First-principles data

stannite ZnCu₂SiTe₄, nickel on the silicon site, 1 out of 4 / r²SCAN / lattice constant a: 5.986 Å / lattice constant c: 11.72 Å / mean distance from the doped site to its 4 nearest neighbours: 2.465 Å / change in volume per atom: -1.247 %
barium gold bismuth antimonide (BaAu₂BiSb) [P4/nmm, no. 129] / GGA-PBEsol / formation energy: -0.6 eV/atom
ordered In₀.₅Ga₀.₅P₀.₇₅As₀.₂₅(112̄0) surface [P3m1, no. 156], 6.0 Å thick film / r²SCAN / ionization energy: 5.6 eV
CaB₂H₈ [P4₂/m, no. 84], neutral native hydrogen interstitial, relative to the pure elements, supercell of 44 atoms / LDA (remark: doubtful: it includes the strain energy of another functional's geometry) / formation energy: 2.1 eV
tantalum rhodium silicide (TaRhSi) [Pnma, no. 62], (0 0 1) slab, 10.9 Å thick film / BEEF-vdW / work function: 4.4 eV
francium rubidium copper telluride (FrRbCu₂Te₂) [Cm, no. 8], (0 1 0) slab, 8.7 Å thick film / GGA-PBEsol / ionization energy: 4.0 eV
ordered Ga₀.₅Al₀.₅P₀.₇₅Sb₀.₂₅ [Amm2, no. 38], tellurium on the antimony site, 1 out of 4 / HSE06 / computed widest gap near the Fermi level: 0.947 eV / computed gap between filled and empty levels: 0.000 eV
Nb2C, (010) film, about 8 Å thick / HISS / computed band gap: 0.0 eV
B2 RuAl [Pm-3m], Cu substituting for Al, 1 in 16 / r²SCAN / density of states within about 0.4 eV of the Fermi level: 0.777 states/eV per atom
Hf-Mn-Sn compound Hf₆MnSn₂ [P6̄2m, no. 189], neutral hafnium vacancy (13-fold site), periodic cell with 27 atoms / HSE12s / density of states within about 0.4 eV of the Fermi level: 0.617 states/eV per atom
Y-Ir-In compound Y₂IrIn [P4/mmm, no. 123], (1 1 0) slab, 7.3 Å thick film / HISS / work function: 3.7 eV
Hf₂CBi(112̄0) surface [P6₃/mmc, no. 194], 3.4 Å thick film / r2SCAN+SOC (remark: doubtful: it includes the strain energy of another functional's geometry) / surface energy: 1.3 J/m2